Computed values

r2SCAN molecular dynamics run on (100)-oriented molybdenum with 5.1 × 10¹⁴ chlorine atoms/cm² added to its bare surface, recoil ejection of MoCl from the surface, single trajectory, E_recoil = 8.187 eV, whole-group kick of MoCl (shared ligands counted) outward along the surface normal, 9 Mo-Mo + 1 Cl-Mo anchoring bonds, Mo depth 2.12 Å below the highest atom, 0.79 nm² cell at 0 K finished: magnetic moment summed over the atomic spheres of the MoCl at 15.91 fs = 0.00 μB, magnetic moment summed over the atomic spheres of the MoCl at 33.62 fs = 2.46 μB, magnetic moment summed over the atomic spheres of the MoCl at 53.78 fs = 3.11 μB, magnetic moment summed over the atomic spheres of the MoCl at 76.45 fs = 3.49 μB, magnetic moment summed over the atomic spheres of the MoCl at 105.03 fs = 3.82 μB, magnetic moment summed over the atomic spheres of the MoCl at 135.85 fs = 3.90 μB